Task: estimate the DFT (PBEsol) result for Cu2STe (#115) (+0.8% biaxial strain in the (100) plane).
Answer: density of states within about 0.2 eV of the Fermi level 0.611 states/eV per atom, mean Fermi velocity 4.775 10⁵ m/s, Drude plasma energy (mean over directions) 4.814 eV, resistivity times mean free path, ρλ (mean over directions) 12.69 10⁻¹⁶ Ω m², energy relative to the unstrained cell 0.813 meV/atom and mean in-plane stress, positive in tension 0.676 GPa

Q: What does optB88-vdW give for VMoSi2C4 (#156) (at 4 GPa)?
A: The density of states within about 0.2 eV of the Fermi level is 0.463 states/eV per atom.

Q: What does HSE06 hybrid DFT give for MgCdZnSe3 (magnesium cadmium zinc selenide) (#1)?
A: The calculated smallest direct gap is 2.511 eV.

Task: estimate the r2SCAN meta-GGA result for NaAg2AlCl6 (sodium silver aluminum chloride) (#146).
Answer: density 3.549 g/cm³, mean distance to the nearest neighbour 2.434 Å, lattice constant a 6.672 Å, lattice constant c 17.42 Å and mean distance from the Al site to its 6 nearest neighbours 2.340 Å